First-principles data

[r2SCAN+rVV10] NaLi2CeBi2 [P-3m1]: formation energy = -0.81 eV per atom
[r2SCAN+U] CdFe3(CO3)4 [P1]: electron DOS mass mde = 0.95 m0, effective conduction band density of states (300 K) = 2.3e+19 cm^-3, splitting between the lowest CB and the next like-spin CB = 0.63 eV, exchange splitting between the conduction band minima of the two spin channels = 0.00 eV, hole DOS effective mass = 19 m0, valence band effective density of states Nv at room temperature = 2.1e+21 cm^-3
[DFT (r2SCAN)] Ag4ZnGa4 [I4/mmm]: volume = 16.7 Å³/atom
[DFT (r2SCAN)] Ca3Pd2Cu7 [R-3m]: average Bader volume of Ca = 13.4 Å³, average Bader volume of Pd = 19.1 Å³, average Bader volume of Cu = 16.7 Å³
[DFT (r2SCAN)] Ag6Ga8Sn [R-3]: Ag 4d PDOS at EF (states/eV/Ag atom) = 0.058, Ga 4s PDOS at EF (states/eV/Ga atom) = 0.11, Ga 4p PDOS at EF (states/eV/Ga atom) = 0.33, Sn 5s PDOS at EF (states/eV/Sn atom) = 0.078, Sn 5p PDOS at EF (states/eV/Sn atom) = 0.63
[DFT (r2SCAN)] MgCoIn4 [Pmma]: magnetic moment per atom = 0.00 μB/atom
[DFT (r2SCAN)] Ti5Ge3N [P63/mcm]: interband part of Im ε(ω) at a photon energy of 3 eV = 17, interband part of Im ε(ω) at a photon energy of 5 eV = 12
[r2SCAN+rVV10 shifted to the HSE06 gap] CaPuCl6 [R-3]: n(E ⊥ c) at 589 nm = 1.85, refractive index n in the crystallographic c direction at λ = 589 nm = 1.91